First-principles data

An O atom (bonded to 2 Si at 1.66 Å and 1 La at 2.98 Å; 2.8 Å into the amorphous SiO2 from the Si/SiO2 interface at the channel's upper face) in a stack of La-doped HfO2/SiO2 on Si(001) was studied in PBEsol ΔSCF on HSE06 geometries (remark: atoms' shifts narrowly missed their lab check; one small model of the interface), where its O 1s binding energy minus its mean inside the amorphous SiO2 on the top side of the channel equals 0.39 eV, its initial-state contribution to the O 1s core-level shift relative to the mean line position inside the amorphous SiO2 on the upper face of the channel equals 0.62 eV and its final-state term of ΔBE(O 1s) vs. avg. BE inside a-SiO2 on the channel's top side equals -0.23 eV. Within r2SCAN ΔSCF, the Sn_Si-F_i associate in low quartz (silicon(IV) oxide) (charge -1, atom: O with 1 Si at 1.59 Å and 1 Sn at 1.96 Å, 2.0 Å from the defect) (remark: such values missed their lab check) is found to have an O 1s core-level binding energy shift from the defect-free crystal of -2.23 eV, an initial-state O 1s binding-energy shift with respect to the pristine crystal of -1.68 eV and a final-state contribution to the O 1s core-level shift relative to the perfect crystal of -0.55 eV. Within r2SCAN ΔSCF, an O atom (neighbours Zn at 1.93 Å (which has 3 O), In at 2.09 Å (4 O), In at 2.09 Å (5 O); 2.86 Å from the defect) at an O vacancy holding one H (charge +1; as H on metal; the missing O was bonded to 2 In, 1 Ga and 1 Zn; nearest metals Zn at 2.1 Å, Ga at 2.2 Å, In at 2.6 Å, In at 2.7 Å and Ga at 3.3 Å) in low-density non-crystalline InGaZnO4 (mass density 4.75 g/cm³) (remark: not checked against measurements; a learned potential made the glass; without the cell's charged background, about 0.2 eV higher per unit of positive charge) is found to have an O 1s XPS binding energy shift vs. the mean over O atoms in the defect-free film of 0.55 eV. The Se_Si-O_i associate in elemental silicon (charge 0, atom: O with 2 Si at 1.61 to 1.63 Å, part of the defect) was studied in HSE06 ΔSCF on r2SCAN geometries (remark: such values missed their lab check; one k-point can split like atoms by about 0.3 eV), where its O 1s core-level binding energy shift relative to interstitial O in charge state 0 equals 0.36 eV. Within RPBE ΔSCF on r2SCAN+rVV10 geometries, an O atom (in ClMoO2; bonded to Mo, and to Rh of the surface; one of 2 alike) of the adsorbed product of the step MoO2Cl2 → MoO2Cl* + Cl* on adsorbate-free Rh(111) (1.01 nm⁻² coverage) (remark: not checked against measurements; the product may have lower forms) is found to have an O 1s binding energy shift relative to O bonded to Mo in gas-phase MoO2Cl2 (work function of the adsorbate-free surface added) of -3.34 eV. An O atom (in C9H10O3Ru; bonded to C) of reacted tricarbonyl(2,3-dimethylbutadiene)ruthenium (split into C8H10O2Ru (on Ru) and CO (on Ru)) on adsorbate-free Ru(0001) (0.99 nm⁻² coverage) was studied in PBEsol ΔSCF on r2SCAN+rVV10 geometries (remark: not checked against measurements; other products may be lower; a charge-transfer final state, so the main line may lie higher), where its vacuum-referenced O 1s BE shift (WF of the adsorbate-free surface added) from O bound to C in Ru(DMBD)(CO)3 vapor equals -1.63 eV. Within PBEsol ΔSCF on HSE06 geometries, an O atom (bonded to 3 Al at 1.72 to 1.96 Å; 3.1 Å from the defect's centre; 5.2 Å into the amorphous Al2O3 from the interface) at an O vacancy (charge -2; 4.4 Å into the amorphous Al2O3 from the interface) in a stack of amorphous Al2O3 on an amorphous SiO2 substrate (remark: atoms' shifts narrowly missed their lab check; one small model of the interface; includes a wider rearrangement of the stack) is found to have an O 1s core-level shift relative to the same atom in the defect-free structure of 0.08 eV, an initial-state O 1s binding energy shift relative to the same atom in the defect-free structure of 0.26 eV and an O 1s ΔBE, final-state part (with defect minus without, same atom) of -0.18 eV. An O atom (in CH3O; bonded to C, and to Hf of the surface; accepting 2 H bonds from O) of reacted SiMe3(OMe) (split into C3H9Si (on O) and CH3O (on Hf)) on hydroxylated (-111) surface of monoclinic HfO2 with 2.3 terminal and 2.3 bridging OH groups per nm² (0.76 nm⁻² coverage) was studied in HSE06 ΔSCF on r2SCAN+rVV10 geometries (remark: not checked against measurements; other products may be lower), where its core-level O 1s binding-energy shift (relative to O bonded to C and Si in gaseous SiMe3(OMe)) equals -1.50 eV. An O atom (in C5MoO5; bonded to C, and to Mo of the surface) of the adsorbed product of the step Mo(CO)6 → Mo(CO)5* + CO* on adsorbate-free Mo(110) (0.89 nm⁻² coverage) was studied in PBEsol ΔSCF on r2SCAN+rVV10 geometries (remark: not checked against measurements; the product may have lower forms), where its O 1s XPS chemical shift (work function of the adsorbate-free surface added) from O bound to C in gas-phase molybdenum hexacarbonyl equals -4.13 eV. An O atom (bonded to 1 H at 0.98 Å and 2 Al at 1.78 to 1.87 Å; bonded to the added H; 2.4 Å into the amorphous Al2O3 from the interface) at an O vacancy with added 2 H (charge +4; 1.1 Å into the amorphous Al2O3 from the interface) in a stack of amorphous Al2O3 on an amorphous InGa3Zn2O8 substrate was studied in r2SCAN ΔSCF on HSE06 geometries (remark: atoms' shifts narrowly missed their lab check; one small model of the interface; includes a wider rearrangement of the stack; atoms move off their sites; the passivant doesn't stay bonded at the defect), where its O 1s core-level shift relative to the same atom in the defect-free structure equals 2.91 eV. Within PBEsol ΔSCF on r2SCAN geometries, an O atom (bonded to 2 Al at 1.83 to 1.91 Å and 1 Y at 2.26 Å; bonded to the added Y; 4.2 Å into the amorphous Al2O3 from the electrode's outer plane) at Y on Al's site (3.6 Å into the amorphous Al2O3 from the electrode's outer plane) in a stack of TiN(001)–amorphous Al2O3–TiN(001) junction with O added at an areal density of 5.2 nm⁻² (remark: atoms' shifts narrowly missed their lab check; one small model of the interface; the stack has a lower, rebuilt form; includes a wider rearrangement of the stack; atoms move off their sites) is found to have an O 1s core-level shift relative to the same atom in the defect-free structure of -0.07 eV, an initial-state O 1s binding energy shift relative to the same atom in the defect-free structure of 0.12 eV and an O 1s ΔBE, final-state part (with defect minus without, same atom) of -0.19 eV. An O atom (bonded to 2 Si at 1.63 to 1.64 Å with an angle of 138°; 3.2 Å from the defect's centre; 0.1 Å into the Si from the interface) at a Si dangling bond (backed by three Si, a centre of the Pb family) (charge 0; spin moment 1 μB; 1.3 Å into the Si from the interface) in a stack of SiO2 on Si(001) (model 4) was studied in PBEsol ΔSCF on HSE06 geometries (remark: atoms' shifts narrowly missed their lab check; one small model of the interface; the mean of any spin-split line), where its O 1s core-level shift relative to the same atom in the defect-free structure equals -0.14 eV. An O atom (in C5MoO5; bonded to C; O-C 1.13 Å) of reacted Mo(CO)6 (split into C5MoO5 (on Ir and O) and CO (on Ir)) on Ir(111), with a quarter layer of O in fcc hollows (2×2) (coverage 0.98 per nm²) was studied in r2SCAN ΔSCF on r2SCAN+rVV10 geometries (remark: not checked against measurements; other products may be lower; a charge-transfer final state, so the main line may lie higher), where its O 1s XPS chemical shift (work function of the adsorbate-free surface added) from O bound to C in gas-phase molybdenum hexacarbonyl equals -1.36 eV and its final-state (screening) part of the O 1s shift (relative to O bonded to C in gaseous hexacarbonylmolybdenum, after adding the adsorbate-free surface's work function) equals -2.39 eV. An O atom (bonded to 1 H at 0.96 Å and 2 Hf at 2.12 to 2.18 Å; 1.2 Å into the amorphous HfO2 from the interface) in a stack of amorphous HfO2 on monolayer MoS2 was studied in HSE06 ΔSCF on HSE06+D3(BJ) geometries (remark: atoms' shifts narrowly missed their lab check; one small model of the interface), where its O 1s binding energy shift relative to the average inside the amorphous HfO2 equals 1.56 eV. An O atom (of a hydroxyl; neighbours In at 2.20 Å (which has 5 O), In at 2.22 Å (6 O), In at 2.25 Å (5 O); H at 0.971 Å; 0.97 Å from the defect) at interstitial H (charge -1; as a hydroxyl; nearest metals In at 2.4 Å, In at 2.5 Å, In at 2.5 Å, In at 2.6 Å and In at 3.1 Å) in amorphous In-Ga-Zn oxide (In:Ga:Zn = 10:1:1) was studied in HSE06 ΔSCF on r2SCAN geometries (remark: a learned potential made the glass; it may ionize in a larger cell; metals trap two of the electrons, and in HSE06 such forms are almost never as stable as charge +1; includes a lasting rearrangement of the glass; without the cell's charged background, about 0.2 eV higher per unit of positive charge), where its O 1s XPS binding energy shift vs. the mean over O atoms in the defect-free film equals 2.19 eV. Within LAK ΔSCF on r2SCAN geometries, a hydroxyl's O at interstitial H (charge -1; with two electrons trapped on metals) in amorphous multicomponent oxide with In, Ga and Zn cations in a mole ratio of 2:1:3 (remark: a learned potential made the glass; without the cell's charged background, about 0.2 eV higher per unit of positive charge; most sites may ionize in a larger cell; most sites include a lasting rearrangement of the glass; most sites are probably less stable than at charge +1) is found to have an O 1s BE shift vs. the defect-free film's O mean (average of 8 sites) of 0.91 eV, a lowest O 1s core-level shift among 8 sites, relative to the mean O 1s binding energy of the defect-free film of -0.04 eV and an E_b(O 1s, highest of 8 sites) − E_b(O 1s, defect-free film mean) of 1.48 eV.